DFT results

A surface N atom (bonded to H and Si, and to Si of the adsorbate; donating an H bond to N; level with the adsorbate-free surface's top heavy atom) beside the adsorbed product of the step N-SiH2I* + NH3 → N-SiH2(NH2)* + HI (earlier: SiH2I2 binds at N-H and loses I as HI) on NH₂/NH-terminated β-Si₃N₄(0001) with 6.0 NH₂ nm⁻² and 6.0 NH nm⁻² (at a coverage of 0.67/nm²) was studied in r²SCAN+rVV10 (remark: the product may have lower forms), where its bond length N-H equals 1.02 Å, its bond length N-Si equals 1.73 Å, its bond length N-Si (to the adsorbate) equals 1.70 Å and its hydrogen-bond length from H to its acceptor (donated to N) equals 1.98 Å.